LDA on r2SCAN+rVV10 geometries predicts that a free-standing (001) film of 4 cation layers cut from polar orthorhombic (Pca21) Hf0.5Zr0.5O2 (polar axis c, Hf and Zr in alternate planes, 1×2 cell, with 1 × (O²⁻ added on the positive face and O²⁻ taken off on the negative face) per 53 Å² cell) (remark: not checked against measurements; it may have no barrier to the lower form; rough, as the bare film leaves this phase; only metastable) has an energy change from the bare film (per pair of charges put on the faces, negative if favorable) of 2.078 eV.

r2SCAN on r2SCAN+rVV10 geometries predicts that an isolated slab with 8 metal-atom layers built from bulk ferroelectric Pca21 ZrO$_{2}$ in the (101) orientation (polar axis c, with 1 × (O replaced by N on the positive face and O replaced by F on the negative face) per 37 Å² cell) (remark: not checked against measurements; the bare film is only metastable) has an energy change from the bare film (per pair of charges put on the faces, taking up HF and NH3 and giving off H2O, negative if favorable) of -0.360 eV.

one-shot HSE06 on r2SCAN+rVV10 orbitals and geometries predicts that an isolated slab with 8 metal-atom layers built from bulk ferroelectric Pca21 HfO$_{2}$ in the (011) orientation (polar axis c, with 1 H2O taken up on each face per 37 Å² cell) (remark: the same calculation in r2SCAN+rVV10 missed its lab check; includes the effect of the field from its faces' net charge; the bare film is only metastable; it may have no barrier to the lower form; only metastable) has an energy change from the bare film (per H2O taken up, negative if favorable) of -1.865 eV.